First-principles data

* TaNb2CN2 in P-6m2, No. 187, neutral C vacancy, biaxially strained by +1.5% in the (0001) plane (ordered-cell indices), supercell of 24 atoms: DFT (PBEsol) average outward breathing displacement of the defect's nearest neighbours 0.035 Å, maximum displacement of a host atom from its unrelaxed position 0.035 Å
* W3MoO12 in P4, neutral Mo-on-W antisite (site 3 of 3), 32-atom cell: DFT (PBEsol) average outward breathing displacement of the defect's nearest neighbours -0.010 Å, maximum displacement of a host atom from its unrelaxed position 0.015 Å
* Sc2AlGaN4 in P4/mmm, No. 123, neutral N vacancy (next to 1 Al, 1 Ga and 4 Sc), 32 atoms per supercell: DFT (PBE) average outward breathing displacement of the defect's nearest neighbours 0.018 Å, maximum displacement of a host atom from its unrelaxed position 0.286 Å
* Cd4S3Se in P3m1, No. 156, neutral Se on the S site (site 1 of 3), 32 atoms per supercell: r2SCAN meta-GGA average outward breathing displacement of the defect's nearest neighbours 0.077 Å, maximum displacement of a host atom from its unrelaxed position 0.097 Å